Simulation summary

CdCN2 (space group R-3m), Sn substituting for Cd, 1 in 8 / PBEsol / calculated widest gap near the Fermi level: 1.686 eV / calculated gap between filled and empty levels: 1.686 eV
Ba₂IrZnO₆ (space group Fm3̄m), fluorine at the oxygen position (FO), 1 in 18 / r2SCAN (remark: not the ground state) / substitution energy: -1.72 eV